Calculated properties

Co3Sn2 in C2/m, Cd substituting for Sn (6-fold site), 1 in 12 / r²SCAN / density of states within about 0.4 eV of the Fermi level 0.568 states/eV per atom / spin polarisation near the Fermi level -32.71 % / net spin moment of the cell 27.25 μB / largest spin moment on one atom 1.613 μB
AsPSr₂Zn (100) surface in Cmc2₁, orthorhombic, film 8.4 angstroms in thickness / PBEsol / ionization energy 3.18 eV
NiTa₅ in Cmmm, orthorhombic / PBEsol+DMFT / largest lasting moment of a d shell in the paramagnet 0.098 μB / largest instantaneous moment of a d shell 1.080 μB / mass enhancement of the quasiparticles 1.057
AsNaO₄Zn in I4̄, tetragonal, Sb_Zn defect, 1 out of 5 / AK13 / net spin moment of the cell 1 μB / largest spin moment on one atom 0.255 μB
SrCaTi2O6 in Pmc21, S substituting for O (site 4 of 4), 1 in 24 / r2SCANh / calculated widest gap near the Fermi level 3.389 eV / calculated gap between filled and empty levels 3.389 eV
pyrochlore-type La₂O₇Zr₂, Se_O defect (next to 4 La), 1 out of 28 / HSE06 / calculated widest gap near the Fermi level 5.252 eV / calculated gap between filled and empty levels 5.252 eV
Cr₃MoRh₄ in I4/mmm, tetragonal / SevenNet-l3i5 (machine-learned potential) (remark: not the ground state) / lowest optical phonon at the zone centre (negative if imaginary) -48.64 cm⁻¹
BaClNSr in R3m, rhombohedral / HSE12s / calculated smallest direct gap 2.496 eV
AlPt₃ in I4/mcm, tetragonal, Co_Al defect, 1 out of 8 / PBEsol+DMFT / largest lasting moment of a d shell in the paramagnet 1.959 μB / largest instantaneous moment of a d shell 2.091 μB
Cu₂V (001) surface in I4/mmm, tetragonal, film 11.3 angstroms in thickness / r2SCAN+D3(BJ)-ATM / density of states within about 0.2 eV of the Fermi level 1.030 states/eV per atom
Ni₄Sn₂YZn (112̄0) surface in R3̄m, rhombohedral, film 6.3 angstroms in thickness / r2SCAN+rVV10 / surface energy 1.62 J/m2
MAX-phase CGaV₂, Pb_Ga defect, 1 out of 8 / SevenNet-l3i5 (machine-learned potential) / substitution energy 1.54 eV
Y2C3N6 in R-3c / CAM-B3LYP / calculated band gap 8.24 eV
Pd₂Te₃ (112̄0) surface in R3̄m, rhombohedral, film 6.0 angstroms in thickness / HSE06 (remark: doubtful: it includes the strain energy of another functional's geometry) / surface energy 0.48 J/m2
Ga4Al2P3As3 in Pm, neutral Ga-on-Al antisite (site 2 of 2), 24-atom cell, from the pure elements / PBEsol+D3(BJ) (remark: doubtful: it includes the strain energy of another functional's geometry) / defect formation energy 0.30 eV
Mo₄Nb₃W in P4/mmm, tetragonal, Bi_W defect, 1 out of 4 / optB88-vdW (remark: doubtful: it includes the strain energy of another functional's geometry) / substitution energy 3.49 eV